{"compound": "4H-SiC", "space_group": "P63mc", "system": "C on Si's site next to N on C's site, in its lowest form at each charge", "method": "DFT-HSE06", "remark": "not checked against measurements", "relaxation volume in charge state 0 [Å^3]": -7.5, "formation energy sensitivity to equibiaxial tensile strain in the (001) plane for the defect with charge 0, ∂E_form/∂ε [meV/%]": 119, "strain sensitivity of the defect formation energy under [100] uniaxial tensile stress, signed minimum over orientations (q = 0) [meV/%]": -12, "highest slope of formation energy vs. tensile strain among defect orientations, uniaxial stress along [100], charge 0 [meV/%]": 165}
{"compound": "monoclinic HfO2", "space_group": "P21/c", "system": "Nb on Hf's site next to a vacancy of O, in its lowest form at each charge", "method": "DFT-r2SCAN", "remark": "not checked against measurements", "relaxation volume for q = +1, EF at the VBM [Å^3]": -4.2, "defect relaxation volume in charge state +1 at EF = E_CBM [Å^3]": -3.3, "∂E^f/∂ε_biax, (001) plane, tensile ε > 0, q = +1, EF = VBM [meV/%]": 89, "strain derivative of the defect formation energy under uniaxial tension along [100], charge state +1, Fermi level at the VBM [meV/%]": 55}
{"compound": "β-gallium oxide", "space_group": "C2/m", "system": "complex formed by Ga-site Fe and a H interstitial, ground-state structure at each charge state q", "method": "DFT-r2SCAN", "remark": "not checked against measurements", "relaxation volume in charge state 0 [Å^3]": 6.1}
{"compound": "tantalum hemicarbide (Ta2C)", "space_group": "P-3m1", "system": "interstitial O diffusion, highest saddle point for diffusion in the (001) plane, O coordinated by 3 Ta and 1 C", "method": "DFT-r2SCAN", "remark": "rough, from a coarse k-mesh", "trace of the relaxation volume tensor [Å^3]": 8.1}
{"compound": "β-silicon nitride", "system": "complex formed by Si-site Mg and Si-site Mg, ground-state structure at each charge state q", "method": "DFT-r2SCAN", "remark": "not checked against measurements", "relaxation volume for q = -2, EF at the VBM [Å^3]": 15.9, "defect relaxation volume in charge state -2 at EF = E_CBM [Å^3]": 11.2, "∂E^f/∂ε_biax, (001) plane, tensile ε > 0, q = -2, EF = VBM [meV/%]": -460, "strain derivative of the defect formation energy for uniaxial stress along [100] (tensile strain positive), charge state -2, EF at the VBM, minimum over defect orientations [meV/%]": -192, "max. dE_f/dε over orientations (uniaxial stress ∥ [100], tensile ε > 0, q = -2, EF = E_VBM) [meV/%]": -95}
{"compound": "α-quartz silica", "system": "complex formed by Si-site B and O-site N, ground-state structure at each charge state q", "method": "DFT-HSE06", "remark": "not checked against measurements", "relaxation volume for q = -1, EF at the VBM [Å^3]": -12.8, "defect relaxation volume in charge state -1 at EF = E_CBM [Å^3]": -29.7}
{"compound": "ordered Hf0.5Zr0.5O2", "space_group": "Pc", "system": "complex formed by Hf-site Mg and Hf-site Sc, ordered alloy, lowest-energy configuration for each charge state", "method": "DFT-HSE06", "remark": "the pair may not be bound; not checked against measurements", "relaxation volume for q = -3, EF at the VBM [Å^3]": 4.3, "defect relaxation volume in charge state -3 at EF = E_CBM [Å^3]": -0.9, "∂E^f/∂ε_biax, (001) plane, tensile ε > 0, q = -3, EF = VBM [meV/%]": -42, "strain derivative of the defect formation energy under uniaxial tension along [100], charge state -3, Fermi level at the VBM [meV/%]": 46}
{"compound": "rutile tin dioxide", "space_group": "P42/mnm", "system": "complex formed by O-site N and Sn-site Zn, ground-state structure at each charge state q", "method": "DFT-HSE06", "remark": "not checked against measurements", "relaxation volume in charge state 0 [Å^3]": 3.6}